First-principles data

formula & symmetry & case & theory & remark & result \\
\hline
Pd2AsTe & P-6m2, no. 187 & (11-20) surface plane, 9.9 Å film & HSE06 & - & work function 4.92 eV \\
HfCo2B2 & I4/mmm, no. 139 & - & HSE06 & doubtful: it includes the strain energy of another functional's geometry & formation energy -0.48 eV per atom \\
In2Ga3AsSb4 & Imm2, no. 44 & - & PET-OMAD-S (machine-learned potential) & - & bulk modulus 47 GPa \\
CrPdAs & P-62m, no. 189 & - & PBEsol+DMFT & - & largest lasting moment of a d shell in the paramagnet 3.057 μB; largest instantaneous moment of a d shell 3.398 μB \\
H2CuSeO5 & P-1, no. 2 & neutral F at an interstitial site, 36-atom cell, from the pure elements & PBEsol & - & formation energy -0.13 eV \\
GeTiTe3 & - & neutral Te vacancy in a sheet, 30-atom cell, from the pure elements & HSE06 & doubtful: it includes the strain energy of another functional's geometry & formation energy -1.34 eV \\
YPt6B2 & P-31m, no. 162 & C atom occupying a B lattice site, 1 in 6 & r2SCAN & - & density of states within about 0.4 eV of the Fermi level 0.290 states/eV per atom \\
ScHf2Si2 & P4/mbm & (100) surface, 7.0 Å film & HSE03+SOC & - & calculated band gap 0.00 eV \\